Calculated properties

Within r2SCAN+rVV10, Cu3Au2(110) surface [I4/mmm] is found to have a surface energy of 1.51 J m-2. When Cu0.6Au0.4 (alloy) is measured, the mean surface energy is 0.93 J/m² (1123 K). The (112) surface of Al5GeP4 [I-4] was studied in DFT (PBEsol), where its surface energy equals 0.85 J m-2. Within r2SCAN meta-GGA, Ca5Ge3O11(010) surface [C2/m] is found to have a surface energy of 0.83 J m-2. WNiB(001) surface [C2/m] (non-spin-polarized) was studied in r2SCAN meta-GGA, where its surface energy equals 3.34 J m-2. Within r2SCAN+rVV10, Mg2SnGeP4(210) surface [Pc] is found to have a surface energy of 0.84 J m-2. Within r2SCAN meta-GGA, Nb2Co3Al(11-22) surface [P63/mmc] is found to have a surface energy of 2.53 J m-2. Within r2SCAN+rVV10, Ta8Nb8InSe7(001) surface [P4mm] is found to have a surface energy of 0.38 J m-2. The (10-10) surface of LiAlZr6I12 [R-3] was studied in r2SCAN+rVV10, where its surface energy equals 0.28 J m-2. Within r2SCAN meta-GGA, YMg5(010) surface [P21/m] is found to have a surface energy of 0.82 J m-2. CoB(121) surface [Cmcm] was studied in r2SCAN meta-GGA, where its surface energy equals 2.45 J m-2. Within r2SCAN meta-GGA, Al3VN4(10-12) surface [P63/mmc] is found to have a surface energy of 2.43 J m-2. WReAl2Ge2(103) surface [P4mm] was studied in DFT-LDA, where its surface energy equals 2.28 J m-2. Within r2SCAN meta-GGA, B4AsP3(210) surface [Pmn21] is found to have a surface energy of 1.48 J m-2. Ni(NO3)2(111) surface [Pa-3] was studied in r2SCAN+U+rVV10, where its surface energy equals 0.40 J m-2. Within r2SCAN meta-GGA, NbMnCo(010) surface [Imma] is found to have a surface energy of 2.49 J m-2. The (331) surface of zinc-blende CdSe [F-43m] was studied in r2SCAN meta-GGA (remark: may be polar), where its surface energy equals 0.53 J m-2. BeSiB2(116) surface [I41/amd] was studied in r2SCAN meta-GGA, where its surface energy equals 1.49 J m-2. Within r2SCAN+rVV10, the (101) surface of TiZnGa2 [P4/mmm] is found to have a surface energy of 1.75 J m-2. Au3Sn(10-13) surface [P63/mmc] was studied in r2SCAN+rVV10, where its surface energy equals 0.84 J m-2. Ba2BiAlO6(211) surface [Fm-3m] was studied in r2SCAN+rVV10, where its surface energy equals 1.24 J m-2. Within r2SCAN+rVV10, ordered Mg0.5Zn0.5Se(122) surface [Pmn21] is found to have a surface energy of 0.59 J m-2. Cs2KYH6(001) surface [P21] was studied in r2SCAN meta-GGA, where its surface energy equals 0.20 J m-2. Within r2SCAN+rVV10, AgCd2GaSe2S2(010) surface [Cm] is found to have a surface energy of 0.35 J m-2. ErScNi(001) surface [Pm] (non-spin-polarized) was studied in r2SCAN+rVV10, where its surface energy equals 1.35 J m-2. Within r2SCAN+rVV10, normal spinel MgIn2S4(310) surface is found to have a surface energy of 0.72 J m-2. Within r2SCAN meta-GGA, Mg2PtSn2O8(100) surface [C2/m] is found to have a surface energy of 0.70 J m-2. Within r2SCAN meta-GGA, Sr2Th3Si3C(10-10) surface [P63/mcm] is found to have a surface energy of 0.97 J m-2. scheelite-type SrCrO4(001) surface (non-spin-polarized) was studied in r2SCAN meta-GGA, where its surface energy equals 0.47 J m-2. Within r2SCAN meta-GGA, the (130) surface of ZnBeSe2 [Pmc21] is found to have a surface energy of 0.41 J m-2. Within r2SCAN meta-GGA, SrAl2ThO6(100) surface [P4/nbm] is found to have a surface energy of 1.48 J m-2. Zr3Ni(210) surface [Pnma] (non-spin-polarized) was studied in r2SCAN meta-GGA, where its surface energy equals 1.82 J m-2. Within r2SCAN meta-GGA, the (100) surface of YHf2WRe5 [Cmcm] is found to have a surface energy of 2.67 J m-2.